According to PBEsol ΔSCF on r2SCAN+rVV10 geometries, an O atom (bonded to C, and to Cu of the surface) of intact adsorbed HCOOH on bare, unpassivated (111) Cu2O (adsorbed at an areal density of 0.81/nm²) (remark: not checked against measurements; another termination may be more stable; the surface is metastable, as it has a lower form; partly dissociated, with a bond stretched by over 18%; includes a rearrangement of the slab) has a core-level O 1s binding-energy shift (relative to O bonded to C in gaseous HCOOH) of -1.10 eV.

At the PBE0-D3(BJ) on r2SCAN+rVV10 geometries level, the reaction B-C + HBr → B-Br + H-C of one molecule with one B-C bond in Si28B24N54C8H10 model of amorphous SiBCN with 8 at.% hydrogen (lowest located in a site search for this bond type) (remark: barely checked against measurements; the glass is a bond-switching model; this glass's gap and easiest reactions may be those of defects; probably about 0.2 eV too low, to judge by coupled cluster on molecules; the molecule may have easier ways to react) shows a transition-state energy (relative to the free gas and the empty glass) of 1.26 eV.